With r²SCAN, we obtain for the (110) face of pyrochlore Y₂Ti₂O₇ a specific surface energy of 1.3 J m⁻².
With r2SCAN+rVV10, we obtain for Ca1 Cs2 Sn1 Te4 in I4̄2m, No. 121 an atomic volume of 40 Å³ per atom.
In experiments on Ga2 S3 (Cc), the formation enthalpy is -516.3 kJ/mol (298 K). With r²SCAN, we obtain for Ga2 S3 in Cmc2₁, No. 36 a heat of formation of -0.7 eV per atom.
Calculations on Au1 Li1 Te1 in P6₃mc, No. 186 (ISPIN = 1) with r²SCAN yield a crystal density of 8.21 g cm⁻³, an atomisation energy per atom of 2.99 eV per atom and a DOS(EF) of 0.01 per eV per atom.